Calculations on an O atom (bonded to 1 In, 1 Ga and 2 Zn; 3.62 Å from the defect) at an O vacancy holding one H (charge -1; as H on metal; the missing O was bonded to 2 Ga and 1 Zn; nearest metals Ga at 1.8 Å, Zn at 2.0 Å, Ga at 2.4 Å, Zn at 2.5 Å and Zn at 3.1 Å) in a-InGaZnO (In:Ga:Zn = 1:3:6) with HSE06 on r2SCAN geometries (remark: such values missed their lab check; a learned potential made the glass; it may ionize in a larger cell; metals trap two of the electrons, and in HSE06 such forms are almost never as stable as charge +1) yield a quadrupole coupling C_Q of ¹⁷O of -2.90 MHz.
With r2SCAN+rVV10//rev-vdW-DF2, we obtain for HI* → H* + I* on Al-terminated Al3Ta(110) (remark: not checked against measurements) a reaction energy (each species adsorbed separately) of -1.46 eV.
With RPBE, we obtain for diffusion of ruthenium-site germanium via ruthenium vacancies in ruthenium (Ru) (path: the lowest for long-range travel) (remark: a rival form or path lies close; the same calculation in PBEsol missed its lab check) a lowest principal value of the saddle's elastic dipole less the ground state's orientation average (positive if it expands the crystal) of -1.2 eV, a middle principal value of the saddle's elastic dipole less the ground state's orientation average (positive if it expands the crystal) of 2.4 eV and a highest principal value of the saddle's elastic dipole less the ground state's orientation average (positive if it expands the crystal) of 11.2 eV.
With r2SCAN+rVV10, we obtain for Mg and W co-doped wurtzite AlN (6.25% and 2.08% of cation sites, respectively) (stress-free, Al44Mg3WN48 SQS supercell, one configuration) (remark: not checked against measurements) a lattice constant a of 3.129 Å and a lattice constant c of 4.986 Å.
Calculations on the etch step (*Ge)2(*GeH)GeH + HF(g) + HF(g) → (*Ge)2(*GeH)GeF + HF(g) + H2(g) (HF replacing H, with a second HF as the proton's relay) on H/Ge(100)-(2×1) with H-Ge-Ge-H dimers (supercell cross-section 1.28 nm²) with transition-state theory on HSE06-D3(BJ)//r2SCAN+rVV10 with a CCSD(T) cluster correction (remark: r2SCAN+rVV10 missed its lab check on barriers) yield a log10 of the rate constant of crossing the barrier in s⁻¹ (from the adsorbed state, 25 °C) of -10.6, a log10 of the rate constant of crossing the barrier in s⁻¹ (from the adsorbed state, 250 °C) of -0.7 and a log10 of the rate constant of crossing the barrier in s⁻¹ (from the adsorbed state, 600 °C) of 4.6.
Calculations on the sublimation Al2(OSiMe3)2Cl4(s) → Al2(OSiMe3)2Cl4(g) (molecular crystal, space group P21/c, Z = 2 in the primitive cell) with r2SCAN+rVV10//rev-vdW-DF2 (remark: the same calculation in rev-vdW-DF2 missed its lab check on differences between like compounds) yield a static sublimation energy (no vibrations) of 108.6 kJ/mol and a sublimation enthalpy at 298 K of 103.9 kJ/mol.
Calculations on an O vacancy near the interface of amorphous Al2O3 on amorphous SiO2 (1.2 Å into the amorphous Al2O3 from interface 1, at a site bonded to 3 Al) with HISS (remark: one site in one model; a nearby site is lower; a lower state of another sort isn't counted; includes a wider rearrangement of the stack; a lower structure may be missing; the same calculation in HSE06 missed its lab check) yield a transition level above valence band of amorphous Al2O3 (+2/0) of 4.29 eV.
With ωB97M-V//r2SCAN+rVV10, we obtain for an inhibitor layer of butylamine (bound by BuNH2 + OH* → C4H10N* + H2O) on amorphous HfO2 surface bearing 6.7 OH groups per nm² (simulation cell cross-section 1.19 nm²) (remark: r2SCAN+rVV10 missed its lab check on layers' densities and losses; one patch of a glass that a learned potential made; the full layer is unfavourable at 200 °C and 100 Pa) a reaction energy per added molecule (from 3.3 to 4.2 per nm²) of 0.27 eV and a reaction energy per added molecule (from 4.2 to 5 per nm²) of 0.93 eV.
With DFT (r2SCAN), we obtain for the IDB* inversion domain boundary on (10-10) in beryllium oxide (BeO) (P63mc) (2% biaxial tensile strain in the plane) (remark: not checked against measurements) a fault energy of 140 mJ/m².
With r2SCAN ΔSCF on r2SCAN+rVV10 geometries, we obtain for a C atom (bonded to 3 H and Si; one of 2 alike) of gaseous dimethylsilane (SiH2Me2) (molecule in isolation) a core-level C 1s binding energy (from the vacuum level, calibrated to one measured line) of 290.15 eV, a core-level C 1s binding-energy shift (relative to C bonded to 4 H in gaseous CH4) of -0.69 eV, an initial-state part of the C 1s shift (relative to C bonded to 4 H in gaseous CH4) of 0.06 eV and a final-state (screening) part of the C 1s shift (relative to C bonded to 4 H in gaseous CH4) of -0.75 eV.
Calculations on N on O's site near the interface of amorphous Al2O3 on amorphous InGaZnO4 (6.5 Å into the amorphous InGaZnO4 from interface 1) with HISS (remark: one site in one model; a metastable level in HSE06; the glass itself may hold the carrier; includes a wider rearrangement of the stack; its depth differs with its charge; the same calculation in HSE06 missed its lab check) yield a transition level above valence band of amorphous InGaZnO4 (+2/+1) of 3.29 eV and a transition level above valence band of amorphous InGaZnO4 (+1/0) of 3.41 eV.
With DD-PBE0 on HSE06 geometries, we obtain for a Ru_Zn center in zinc oxide (ZnO) (charge +3, spin 1/2, about Cs symmetry, nucleus: Zn with 3 O at 1.89 to 1.96 Å, 3.12 Å from the atom with the most spin) (remark: the isotropic part lacks core polarization) an isotropic ⁶⁷Zn hyperfine coupling a of 6.35 MHz and an axial ⁶⁷Zn hyperfine coupling b (A∥ = a + 2b) of 0.64 MHz.
With r2SCAN+rVV10//rev-vdW-DF2, we obtain for MoO2F2(a) → MoOF2(a) + O(a) on the Mo(110) facet (remark: the same calculation in rev-vdW-DF2 missed its lab check; it probably has a faster way to split) an activation barrier from the adsorbed reactant of 0.19 eV and an energy of the transition state relative to the gas-phase reactant of -4.35 eV.
Calculations on lone Mg adatom on a suspended h-BN sheet, one layer thick, with a tetravacancy of one N and its three neighbours, its 6 edge atoms each saturated with one H (at the relaxed adatom position) with r2SCAN+rVV10 (remark: this method missed its lab check) yield a distance from the sheet's mid-plane of 3.44 Å.
Calculations on the etch step (*O)3Si(OH) + HF(g) + HF(g) → (*O)2SiF(OH) + *OH + HF(g) (HF breaking the Si-O back bond, with a second HF as the proton's relay) on α-cristobalite SiO2(101) with a single-silanol density of 4.9 × 10^14 cm⁻² (1.63 nm^2 surface supercell) with r2SCAN+rVV10 yield a Si-F distance at the transition state (a bond that the reaction forms) of 1.99 Å, a F-H distance at the transition state (a bond that the reaction forms) of 1.16 Å, a O-H distance at the transition state (a bond that the reaction forms) of 1.07 Å, a F-H distance at the transition state (a bond that the reaction breaks, shorter of two) of 1.12 Å, a F-H distance at the transition state (a bond that the reaction breaks, longer of two) of 1.35 Å and a Si-O distance at the transition state (a bond that the reaction breaks) of 1.78 Å.
Calculations on perovskite CaTiO3 with 5 Ti replaced by Hf in a supercell of 8 formula units (single SQS, zero stress, space group P1, pseudocubic axes with a ≤ b ≤ c) with DFT (PBEsol) (remark: the same calculation in r2SCAN+rVV10 missed its lab check; the cell is polar, so this may be a frozen ferroelectric's response) yield a soft-mode frequency along a of 185 cm-1, a soft-mode frequency along b of 92 cm-1, a soft-mode frequency along c of 120 cm-1, a soft-mode share of the ionic permittivity along a of 0.22, a soft-mode share of the ionic permittivity along b of 0.11 and a soft-mode share of the ionic permittivity along c of 0.09.
Calculations on IrAl (CsCl prototype), Σ3 (111)[1-10] symmetric tilt grain boundary, P on Ir site (solute concentration at the boundary of 1 atom/0.62 nm²) with DFT (r2SCAN) (remark: not checked against measurements) yield a segregation energy from a substitutional site in bulk IrAl (negative if bound) (most stable site) of -2.02 eV.
With DFT (r2SCAN), we obtain for a-In-Ga-Zn-O (In:Ga:Zn = 3:1:1) containing an H_i defect (remark: a learned potential made the glass; not checked against measurements; the RPA puts such levels lower in energy; some of its traps are shallow in r2SCAN, and may ionise in a larger cell) a standard deviation over samples of the transition level (+1/-1, between each charge's most stable site) of 0.13 eV.
Calculations on Ru at the coincidence interface of Cu(111) with Al-terminated α-Al2O3(0001) (one solute atom per 0.72 nm², matched at 13:4 surface cells, rotated by 13.9°, Al2O3 strained by -4.2% and -4.2%) with DFT (r2SCAN) (remark: not checked against measurements; an idealized interface, with no sites tried inside the Al2O3; the cell's two interfaces act on each other across the thin layer) yield a segregation energy from a substitutional site in bulk Cu (negative if bound) (most stable site) of -0.22 eV.
Calculations on the gas-phase dissociation WMe6 → WMe5 + CH3 with PBE0-D3(BJ)//ωB97X-D3(BJ) (remark: not checked against measurements) yield a bond dissociation energy at 0 K of 1.44 eV.
Calculations on the gas-phase oxidative addition Rh(hfac)(CO) + SiH4 → RhH(SiH3)(hfac)(CO) (hfac: hexafluoroacetylacetonate) with ωB97M-V//ωB97X-D3(BJ) (remark: this method missed its lab check on transition metals' reaction enthalpies) yield a reaction enthalpy at 298 K of -157.8 kJ/mol, a Gibbs energy of reaction at 100 °C and 1 bar of -102.5 kJ/mol, a Gibbs energy of reaction at 200 °C and 1 bar of -87.1 kJ/mol, a Gibbs energy of reaction at 300 °C and 1 bar of -71.9 kJ/mol and a Gibbs energy of reaction at 400 °C and 1 bar of -56.7 kJ/mol.
Calculations on the transfer of one chlorine atom from adsorbed MoO2Cl2 to the Mo/N-terminated β-Mo2N(001) surface to leave adsorbed MoO2Cl with harmonic transition-state theory on optB88-vdW//rev-vdW-DF2 (remark: the same calculation in rev-vdW-DF2 missed its lab check on barriers; it probably has a faster way to split) yield a log10 of the forward rate constant in s⁻¹ (200 °C) of 9.3, a log10 of the forward rate constant in s⁻¹ (300 °C) of 9.9, a log10 of the forward rate constant in s⁻¹ (400 °C) of 10.4, a log10 of the backward rate constant in s⁻¹ (300 °C, per site at unit coverages) of 12.0 and a log10 of the reaction probability per collision from the gas (300 °C) of 0.0.
With CCSD(T)//ωB97X-D3(BJ), we obtain for the gas-phase ion-pair formation e⁻ + LaH(OMe)2 → LaH(OMe)⁺ + OCH3⁻ + e⁻ (remark: not checked against measurements) a thermochemical threshold energy at 0 K of 8.43 eV.
Calculations on an isolated 0.59 nm thick (101) slab of tungsten disilicide (WSi2) (I4/mmm) (6-atomic-layer slab, both surfaces Si-terminated, unrelaxed spacing of 0.99 Å to the subsurface W layer, T = 300 K, transport along [1-1-1]) with PBEsol + non-self-consistent spin-orbit coupling on rescaled r2SCAN geometries (remark: not checked against measurements) yield a ballistic conductance per width (Fermi level shifted by -0.2 eV) of 4.83 G₀/nm, a ballistic conductance per width (Fermi level shifted by -0.1 eV) of 5.10 G₀/nm, a ballistic conductance per width (Fermi level shifted by +0.1 eV) of 4.77 G₀/nm and a ballistic conductance per width (Fermi level shifted by +0.2 eV) of 3.54 G₀/nm.
With DFT (PBEsol), we obtain for the asymmetric 61.9° grain boundary (1 -5 5)/(-7 -1 1) (Σ17) in bcc W (remark: not checked against measurements; a lower structure may exist) a grain boundary energy of 2.5 J/m².
Calculations on an O atom (of a hydroxyl; neighbours Ga at 1.98 Å (which has 5 O), In at 2.20 Å (6 O), Zn at 2.30 Å (5 O); H at 0.969 Å; 0.97 Å from the defect) at interstitial H (charge +1; as a hydroxyl; nearest metals Zn at 2.5 Å, Ga at 2.5 Å, In at 2.6 Å, Zn at 2.6 Å and In at 2.9 Å) in amorphous form of InGaZnO4 with r2SCAN with a full core hole (remark: such values missed their lab check; a learned potential made the glass; includes a lasting rearrangement of the glass) yield a shift of the onset of the O K-edge absorption (relative to the same atom without the defect) of 1.69 eV and a shift of the centroid of the O K-edge absorption (relative to the same atom without the defect) of 0.99 eV.
Calculations on single W atom on suspended 1H-MoS2 monolayer with a nearest opposite-face pair of S vacancies at 2% biaxial tension with r2SCAN+rVV10 (remark: not checked against measurements) yield a barrier to pass through the sheet from where it lands of 2.12 eV.
With ωB97M-V//PBE0-D3(BJ), we obtain for the gas-phase reaction Ge(NH2)(NMe2)3 → Ge(NH2)(NMe2)2 + NMe2 (remark: not checked against measurements) a bond dissociation enthalpy at 298 K of 305.8 kJ/mol, a Gibbs energy of reaction at 298 K and 1 bar of 244 kJ/mol, a Gibbs energy of reaction at 500 K and 1 bar of 201 kJ/mol and a Gibbs energy of reaction at 700 K and 1 bar of 159 kJ/mol.
With ωB97X-D3(BJ), we obtain for gaseous CoCp(C2H4)2 (name: (cyclopentadienyl)bis(ethylene)cobalt) a zero-point energy of 5.337 eV.
Calculations on a 4-atom Cu cluster on monolayer 1T-PtSe2 (unreacted with the surface) with r2SCAN+rVV10 (remark: this method missed its lab check) yield an energy of the heaped or upright form less the flat-lying form of 0.15 eV.
With r2SCAN+rVV10, we obtain for an F atom (in CH2F; bonded to C) of reacted CH2F2 (split into CH2F (on Si) and F (on Si)) on clean NiSi(010) surface (indexed in Pnma with b as the shortest axis) (at a coverage of 0.89/nm²) (remark: the thin slab distorts; the surface is metastable, as it has a lower form; other products may be lower) a bond length F-C of 1.41 Å and a height above the adsorbate-free surface's top heavy atom of 2.7 Å.
Calculations on bis(ethylbenzene)molybdenum adsorbed on a full inhibitor layer of (dimethylamino)trimethylsilane (bound by SiMe3(NMe2) + H* → SiC3H9* + C2H7N; 2.7 per nm²) on amorphous Al2O3 surface bearing 7.2 OH groups per nm² (1.11 nm² slab cell, gas phase at 10 Pa) with transition-state theory on r2SCAN+rVV10 (remark: not checked against measurements; crowded by its periodic images; one patch of a glass that a learned potential made; the slab has a lower form; with estimated vibrations) yield a log10 of the equilibrium fractional coverage by the intact molecule, ignoring reactions (250 °C) of -7.4.